Simulation summary

Task: estimate the PW6B95-D3(BJ)//ωB97X-D3(BJ) result for the product complex of the gas-phase ligand exchange TaI5 + GeH4 → TaHI4 + GeH3I (singlet) (remark: not checked against measurements).
Answer: H(298 K) − ΣH(free reactants, 298 K) -1.1 kJ mol⁻¹

Q: What does PBE0-D3(BJ)//ωB97X-D3(BJ) give for the pre-reaction complex of the gas-phase oxidative addition Pt(CH3)2(CO) + HI → PtH(CH3)2I(CO) (spin-zero state) (remark: not checked against measurements)?
A: The H(298 K) − ΣH(free reactants, 298 K) is -59.9 kJ mol⁻¹.